Simulation summary

Within AM05, a (0 0 1)-oriented surface of KNiS2 in C2/c, no. 15 (7.6 Å thick film) is found to have an E_surf of 0.56 J/m2.
A (11-20)-oriented surface of Ga5As4Sb in R3m, no. 160 (8.3 Å thick film) was studied in AM05 (remark: doubtful: it includes the strain energy of another functional's geometry), where its E_surf equals 0.56 J/m2.
Within PET-MAD-S 1.6 (machine-learned potential), a (11-20)-oriented surface of TaNbC2 in P-6m2, no. 187 (5.6 Å thick film) is found to have an E_surf of 2.63 J/m2.
Within MACE-MPA-0 (machine-learned potential), a (0001)-oriented surface of β-Sn3N4 (5.2 Å thick film) is found to have an E_surf of 1.35 J/m2.
The (110) surface of KI in Pm-3m (12.3 Å film) was studied in r2SCAN+D4 (remark: doubtful: it includes the strain energy of another functional's geometry), where its E_surf equals 0.19 J/m2. When KI (Fm-3m) is measured, the surface energy is 0.139 J/m² ((001) face, extrapolated to 0 K, cleavage or contact angle).
A (11-20)-oriented surface of AlBN2 in R3m, no. 160 (7.1 Å thick film) was studied in SevenNet-0 (machine-learned potential), where its E_surf equals 1.13 J/m2.
Within PET-MAD-S 1.6 (machine-learned potential), the (010) surface of AgPS3 in C2/m (13.5 Å film) is found to have an E_surf of 0.21 J/m2.
Within MACE-MPA-0 (machine-learned potential), a (0 0 1)-oriented surface of ferrite (Fe) (17.0 Å thick film) is found to have an E_surf of 2.50 J/m2. When Fe (α (bcc), Im-3m) is measured, the mean surface energy is 2.2 J/m².
A (1 0 0)-oriented surface of PtGe2 in Pnnm, no. 58 (5.8 Å thick film) was studied in PBEsol, where its E_surf equals 1.67 J/m2.
Within PW91, the (010) surface of α-Bi2Pd in C2/m (4.3 Å film) (remark: doubtful: it includes the strain energy of another functional's geometry) is found to have an E_surf of 0.64 J/m2.
Within LDA, the (001) surface of KSbS2 in C2/c (8.8 Å film) is found to have an E_surf of 0.28 J/m2.
A (1 0 0)-oriented surface of antiferrodistortive SrTiO3 (5.5 Å thick film) was studied in PBEsol, where its E_surf equals 0.97 J/m2.
A (1 0 0)-oriented surface of tetragonal HfO2 (5.4 Å thick film) was studied in PBE, where its E_surf equals 1.72 J/m2.
Within PET-OMat-S (machine-learned potential), a (1 1 0)-oriented surface of TiMoNi4 in C2/m, no. 12 (7.5 Å thick film) is found to have an E_surf of 2.57 J/m2.
A (1 1 0)-oriented surface of AgTaS3 in Cmcm, no. 63 (6.5 Å thick film) was studied in WC (remark: doubtful: it includes the strain energy of another functional's geometry), where its E_surf equals 0.92 J/m2.
Within PBE, the (11-20) surface of FeNiSi4 in R-3m (7.6 Å film) (remark: doubtful) is found to have an E_surf of 1.52 J/m2.
Within SevenNet-l3i5 (machine-learned potential), a (1 0 0)-oriented surface of CoAuPb4 in I422, no. 97 (6.9 Å thick film) is found to have an E_surf of 0.21 J/m2.
Within LDA, the (11-20) surface of 9R-ZnS in R3m (5.6 Å film) is found to have an E_surf of 0.66 J/m2.
A (11-20)-oriented surface of GaAlAs2 in R3m, no. 160 (6.0 Å thick film) was studied in SevenNet-l3i5 (machine-learned potential), where its E_surf equals 0.64 J/m2.
The (001) surface of BiSb in P2/m (6.4 Å film) was studied in PBE+D3(BJ) (remark: doubtful: it includes the strain energy of another functional's geometry), where its E_surf equals 0.48 J/m2.
Within PBEsol, a (0 0 1)-oriented surface of Pd (5.8 Å thick film) is found to have an E_surf of 1.94 J/m2. Experimentally, Pd (fcc, Fm-3m) has a mean surface energy of 2.1 J/m².
Within PET-MAD-S 1.6 (machine-learned potential), a (1 0 0)-oriented surface of HfTi3 in Imm2, no. 44 (7.5 Å thick film) is found to have an E_surf of 2.08 J/m2.
Within SevenNet-l3i5 (machine-learned potential), the (010) surface of InGa2P2As in Cm (4.0 Å film) is found to have an E_surf of 0.50 J/m2.
Within PBE, the (110) surface of HfTi2N3 in I4/mmm (6.5 Å film) (remark: doubtful: it includes the strain energy of another functional's geometry) is found to have an E_surf of 1.26 J/m2.
A (0 1 0)-oriented surface of ZrTiSi2 in Pmn21, no. 31 (6.8 Å thick film) was studied in PW91 (remark: doubtful: it includes the strain energy of another functional's geometry), where its E_surf equals 2.34 J/m2.
A (0 0 1)-oriented surface of stishovite (SiO2) (8.1 Å thick film) was studied in MACE-MPA-0 (machine-learned potential), where its E_surf equals 2.55 J/m2. Measurements on SiO2 (phase not stated) find a mean surface energy of 0.287 J/m².
Within MS2, the (0001) surface of Cu2ZrP2 in P-3m1 (18.3 Å film) (remark: doubtful: it includes the strain energy of another functional's geometry) is found to have an E_surf of 0.77 J/m2.
A (11-20)-oriented surface of GaAlN2 in P3m1, no. 156 (4.7 Å thick film) was studied in PBE (remark: doubtful: it includes the strain energy of another functional's geometry), where its E_surf equals 2.08 J/m2.
Within PBE, a (1 1 1)-oriented surface of Ta3Cu in Pm-3m, no. 221 (4.6 Å thick film) (remark: doubtful: it includes the strain energy of another functional's geometry) is found to have an E_surf of 2.29 J/m2.
Within LDA, a (0001)-oriented surface of MoSn2 in P6222, no. 180 (9.8 Å thick film) is found to have an E_surf of 1.33 J/m2.
The (10-10) surface of ZnTe in P63mc (11.1 Å film) was studied in MACE-MPA-0 (machine-learned potential), where its E_surf equals 0.29 J/m2. Measurements on ZnTe (F-43m) find a surface energy of 0.56 J/m² ((110) face, fracture energy, fracture experiments).
A (1 0 0)-oriented surface of ZrPtSi2 in Pmn21, no. 31 (4.1 Å thick film) was studied in WC (remark: doubtful: it includes the strain energy of another functional's geometry), where its E_surf equals 1.54 J/m2.